First-principles data

formula, symmetry, method, result
Ti5VRh6, No. 123, r²SCAN, total magnetic moment per atom 0.00 μB/atom
Ti2GeO6, No. 72, r2SCAN+rVV10, density 3.09 g/cm^3; E_hull (compound itself excluded from the hull) 172 meV/atom; E_coh 6.16 eV/atom